First-principles data

At the HSE06-D3(BJ)//r2SCAN+rVV10 level, the etch step (*Si)SiF3 + Br2(g) → *SiBr + SiBrF3(g) (Br2 breaking the last Si-Si back bond; once the site has reacted with 2 F2) on fluorine-passivated Si(100)-2×1 surface with one fluorine atom on each dimer atom (lateral cell size: 1.18 nm²) (remark: its k-points omit Γ, so the gap may be too wide) shows a computed initial thin-slab band gap including surface states of 2.08 eV, an E_HOMO (slab, before reaction, vs. vacuum) of -7.27 eV and a slab LUMO energy vs. vacuum before the reaction step of -5.18 eV. According to HSE06-D3(BJ)//r2SCAN+rVV10, the reaction O-H* + O-Sn(OH)3* → (O)2Sn(OH)2* + H2O (condensation; following O-H* + SnCl4 → O-SnCl3* + HCl and then O-SnCl3* + H2O → O-SnCl2(OH)* + HCl and then O-SnCl2(OH)* + H2O → O-SnCl(OH)2* + HCl and then O-SnCl(OH)2* + H2O → O-Sn(OH)3* + HCl; the grafted Sn is bonded to one O and one OH of the surface) on a-SiO2 (4.1 OH/nm²) (computational cell spanning 1.45 nm^2) (remark: one patch of a glass that a learned potential made) has a computed band gap of the thin slab before the reaction step (surface states included) of 6.60 eV, a pre-reaction HOMO level of the slab relative to E_vac of -8.75 eV, an energy of the slab's lowest unoccupied state relative to the vacuum level before reaction of -2.15 eV, a computed gap between the highest occupied and lowest unoccupied levels of the thin slab at the transition state (surface states included) of 6.55 eV, a computed post-reaction bandgap of the thin slab with surface states included and any volatile product desorbed of 6.23 eV and a slab HOMO energy vs. vacuum after reaction (any gas-phase product removed) of -9.33 eV.